First-principles data

formula; functional; nearest Ni neighbor distance in the transition-state geometry of the most favorable hop [Å]; perpendicular height at the transition state for the most favourable hop, referenced to the clean surface's highest atom [Å]; Bader charge at the transition state for the most favourable hop [e]; adatom local spin magnetic moment, magnitude, by Hirshfeld analysis at the saddle of the minimum-barrier hop [Bohr magnetons]
Co monomer on Ni(100); RPBE; 2.22; 1.72; 0.17; 2.23